Simulation summary

We ran r2SCAN on Co2AuSi4 (R-3m) and found that its minimum Co–Si interatomic distance is 2.28 Å and its minimum Co–Au interatomic distance is 2.55 Å. When Sr2Sn2Bi (Cmmm) is calculated with r2SCAN+rVV10, the ε″ (interband, 3 eV) is 13 and the ε″ (interband, 5 eV) is 5.4. When La2AsN (P4/nmm) is calculated with r2SCAN, the average volume per atom is 25.0 A^3/atom. When CaSc3Al8 (P3m1) is calculated with r2SCAN, the bare Drude plasma energy is 3.90 eV, the unscreened plasma energy (minimum over polarisation directions) is 3.74 eV, the energy of the lowest-lying plasmon is 14.60 eV, the plasmonic figure of merit −ε′/ε″ at 633 nm is 0.03, the opaque-surface solar absorptance α_sol is 39 % and the daylight transmission at 10 nm thickness is 19 %. When AgCoO2 (P6_3/mmc) is calculated with r2SCAN+U, the average volume per atom is 10.9 A^3/atom. When ordered Fe3Ge0.5Si0.5 (P4/mmm) is calculated with r2SCAN, the reflectivity for light of wavelength 450 nm is 51 %, the reflectivity for light of wavelength 550 nm is 53 %, the reflectivity for light of wavelength 633 nm is 54 % and the reflectivity for light of wavelength 650 nm is 53 %. When Mo3Cr3B4 (Amm2) is calculated with r2SCAN, the average volume per atom is 10.2 A^3/atom. When Hg2IrBr8 (C2/m) is calculated with r2SCAN+rVV10, the conduction-band effective mass is 8.30 mₑ. We ran r2SCAN with spin–orbit coupling on C2H3AgN4 (C2/c) and found that its VB spin splitting is 0.00 meV, its spin-splitting parameter α of the valence band is 0.00 eV Å, its conduction-band spin splitting Δc is 0.00 meV and its CB spin-splitting coefficient α is 0.00 eV Å. When Li2PbGeBr6 (R3) is calculated with r2SCAN+rVV10, the average Bader volume per Li atom is 3.9 Å³, the average Bader volume per Pb atom is 26.1 Å³, the average Bader volume per Ge atom is 19.1 Å³ and the average Bader volume per Br atom is 37.3 Å³. When Sr2Ag4ZnSn3 (P-4m2) is calculated with r2SCAN, the minimum Ag–Sn interatomic distance is 2.71 Å, the minimum Ag–Zn interatomic distance is 2.73 Å and the minimum Sr–Sn interatomic distance is 3.51 Å. When ordered Ba0.5Ca0.5Si2 (Pbam) is calculated with r2SCAN, the electron occupation of the 5p subshell per barium atom is 6.0, the barium 5p band centre (filled states only, Fermi level at zero) is -13.92 eV, the electron occupation of the 3p subshell per silicon atom is 3.2 and the silicon 3p band centre (filled states only, Fermi level at zero) is -3.75 eV. We ran r2SCAN+U on MnOF (Imma) and found that its conduction-band effective mass is 0.91 mₑ. When Ta4Mo5 (I4/mmm) is calculated with r2SCAN, the density of states at the Fermi energy including spin-orbit interaction is 0.52 per eV per atom. When TiNi14Si (P4/mmm) is calculated with r2SCAN, the average volume per atom is 10.7 A^3/atom. When Ti3Si (I4/mmm) is calculated with r2SCAN, the Vzz at the Si nucleus is 0.48 ×10²¹ V/m² and the asymmetry parameter of the electric field gradient at Si is 0.00.